DFT results

compound; case; method; remark; indium-115 quadrupolar coupling C_Q [MHz]; quadrupolar asymmetry parameter η_Q
a-InGaZnO4 (cooling rate 3 K/ps); In atom (bonded to 6 O at 2.13 to 2.22 Å), melt-quench model no. 2, without defects; r2SCAN; "such values missed their lab check, which had only other elements; a learned potential made the glass"; -120; 0.44